r2SCAN+rVV10 gives a gain peak (mostly the O-H stretch of OH bonded to Si) in the infrared difference spectrum (after less before, reacting groups only, field normal to the surface, 20 cm-1 line width) of the step O-HfCl3* + H2 → O-HfHCl2* + HCl (earlier: HfCl4 binds at O-H and loses Cl as HCl) on Q³ α-cristobalite SiO2(101) surface (4.9 SiOH nm⁻²) (1.6 nm² per periodic cell) (remark: not checked against measurements; the product may have lower forms) an IR intensity gained per cell (single-line equivalent at equal height) of 49 km/mol.

r2SCAN+rVV10 gives a gain peak (mostly the C-H stretch of CH bonded to two C and Hf) in the infrared difference spectrum (after less before, reacting groups only, field normal to the surface, 20 cm-1 line width) of the step Si-H* + HfCp(NMe2)3 → Si-Hf(C5H5)(NMe2)2* + HNMe2 on H/Si(100)-(2×1) at 1 ML coverage (one H on each dimerized Si) (1.2 nm² per periodic cell) (remark: not checked against measurements; the product may have lower forms) an IR intensity gained per cell (single-line equivalent at equal height) of 1.4 km/mol.